Computed values

free-standing (011) slab of polar orthorhombic (Pca21) Hf0.5Zr0.5O2 with 8 cation layers, [001] polar axis, Hf and Zr on alternating atomic planes, HCl adsorbed on both surfaces at 3 per 37 Å² each / one-shot HSE06 on r2SCAN+rVV10 orbitals and geometries (remark: not checked against measurements; includes the effect of the field from its faces' net charge; the bare film is only metastable; it may have no barrier to the lower form; only metastable) / energy change from the bare film (per HCl taken up, negative if favorable): -1.283 eV
free-standing (111) slab of polar orthorhombic (Pca21) HfO2 with 3 cation layers, polar c axis, 1 O²⁻ moved from the negative face to the positive face per 1×2 surface supercell of 90 Å² / PBEsol on r2SCAN+rVV10 geometries (remark: not checked against measurements) / energy change from the bare film (per pair of charges put on the faces, negative if favorable): -0.327 eV / vacuum level at the polarization's positive face minus that at its negative face: 0.16 eV
cubic-derived (Fm-3m) ZrO2 (111) film with 5 layers of metal ions and vacuum on both sides, exchange of one O for 2 F on both faces, 2 per face per 45 Å² cell / one-shot HSE06 on r2SCAN+rVV10 orbitals and geometries (remark: not checked against measurements; the film left that phase as it relaxed, and what it became depends on the search; the bare film was held to its symmetry) / energy change from the bare film (per O replaced by 2 F, taking up HF and giving off H2O, negative if favorable): -2.258 eV